Computed values

| Formula | Symmetry | Case | Functional | Remark | Result |
|---|---|---|---|---|---|
| O_i point defect near the interface of a-Al2O3 on a-InGaZnO4 | - | 1.5 Å into the amorphous InGaZnO4 from interface 2, bonded to 1 In + 2 O at charge +2, bonded to 1 Al + 1 Ga + 1 In + 1 Zn at charge -2, Fermi level at the VBM of amorphous InGaZnO4, against O2 molecules | r2SCAN meta-GGA | one site in one model; its depth differs with its charge; not checked against measurements | defect formation energy in charge state -1 1.62 eV |
| zinc-blende CdTe | - | substitutional B impurity at the Cd site (B_Cd) | DD-RSH-CAM | this method missed its lab check | highest stable charge state 1 e; lower limit of the stable charge states 0.00 e |
| the reaction Al(N(CH3)2)(Me-amd)* → Al(Me-amd)* + N(CH3)2* on Al/Ru-terminated RuAl(110) | - | Me-amd: N,N'-dimethylacetamidinate | optB88-vdW//rev-vdW-DF2 | the same calculation in rev-vdW-DF2 missed its lab check | activation barrier relative to the adsorbed reactant 0.80 eV |
| NbSi2 | P6222 | vacancy-mediated migration of Na, substituting for Si, as a complex with a vacant Si site | r2SCAN meta-GGA | not checked against measurements; activation energies built on it missed their lab check | migration energy along [001] 1.53 eV; upper bound on the barrier to 3D long-range migration, Em 1.71 eV; highest saddle-point energy for solute jumps, relative to the most stable solute–vacancy pair 0.08 eV |
| one CO molecule on free-standing graphene with a six-atom hole (one ring) | - | dissociated and chemisorbed | RPBE-D3(0) on r2SCAN+rVV10 geometries | one such state, which may not be the lowest; the spin state depends on the k-mesh | net spin magnetic moment μs 2 μB; m_opp,max within the PAW sphere 0.48 μB; μ_max (PAW sphere) 0.72 μB |
| surface step Al(C2H5)3* + Ti(CH3)Cl3* → Al(C2H5)3Cl* + Ti(CH3)Cl2* on the aluminum-terminated (110) face of Al3Ti | - | - | harmonic transition-state theory on r2SCAN+rVV10//rev-vdW-DF2 | the same calculation in rev-vdW-DF2 missed its lab check on barriers; may include the slab's own magnetism; the path's real top is probably higher; only an estimate, as no saddle converged; a reactant or product has no intact minimum | log10 of the reverse rate coefficient in s⁻¹ per surface site at 300 °C, for unit coverages of the reacting species 5.2 |
| adsorbed N2O on the Si0.5Ge0.5(100)-2×1 surface with singly Cl-terminated dimers (one Cl per dimer atom) | - | adsorbed as the whole molecule, 0.82 per square nanometre | r2SCAN+rVV10 | one random arrangement of the alloy; at best metastable, as a reacted form is lower in r2SCAN+rVV10 | net charge of the adsorbed species by Bader partitioning -0.04 e; vacuum level shift ΔE_vac due to adsorption 0.03 eV |
| Si(110) with one H bonded to every outermost Si atom | - | etch step (*Si)(*SiH)2SiI + I(g) → (*SiH)2SiI2 + *Si• (I• breaking the Si-Si back bond), periodic surface cell, 1.25 nm² in area | transition-state theory on RPBE//r2SCAN+rVV10 | r2SCAN+rVV10 missed its lab check on barriers; semilocal DFT tends to lower or remove radicals' barriers | log10 k_ads→TS (s⁻¹) at 25 °C, adsorbed state as reactant -2.1; log10 k_ads→TS (s⁻¹) at 250 °C, adsorbed state as reactant 4.4; log10 k_ads→TS (s⁻¹) at 600 °C, adsorbed state as reactant 7.9 |
| N/Ir(100) adlayer system with atomic N | - | slab area 1.19 × 10⁻¹⁴ cm² per cell | rev-vdW-DF2 | the surface itself rearranges | work function Φ at 13.4 nm⁻² 6.28 eV; mean Bader charge per adsorbate at 13.4 per nm² -0.70 e |
| OH-bearing amorphous Al2O3 in reconstructed form, with HF added at 0.9 per nm² | - | recoil ejection of AlF(OH) from the surface, single trajectory, recoil energy 16.22 eV, whole AlF(OH) group kicked along the outward surface normal, 2 Al–O bonds to the surface, group's Al atom 2.05 Å below the topmost atom, 1.11 nm² cell, 0 K | r2SCAN molecular dynamics | a learned potential made the glass | E_kin,⊥(AlF(OH)) at t = 7.7 fs 14.83 eV; E_kin,⊥(AlF(OH)) at t = 15.67 fs 12.51 eV; E_kin,⊥(AlF(OH)) at t = 24.06 fs 10.33 eV; E_kin,⊥(AlF(OH)) at t = 32.89 fs 8.49 eV; E_kin,⊥(AlF(OH)) at t = 43.39 fs 6.71 eV; E_kin,⊥(AlF(OH)) at t = 55.39 fs 5.03 eV |
| a parallel bilayer of GaSe midway between AbbA BccB and AbbA CaaC stacking | - | under a vertical pressure of 1 GPa, sites lettered from the bottom, anions in capitals | r2SCAN+rVV10 | not checked against measurements | energy (enthalpy) relative to AbbA BccB stacking 22.28 meV per unit cell; d_int (distance between the layers' facing atomic planes) 3.236 Å |
| antimony at the Σ5 (310)[001] symmetric tilt grain boundary in bcc molybdenum | - | 0.78 nm² per solute atom | r2SCAN meta-GGA | not checked against measurements | surface segregation energy from a substitutional site in bulk Mo, solute left at its as-cleaved site (negative if bound) -3.39 eV |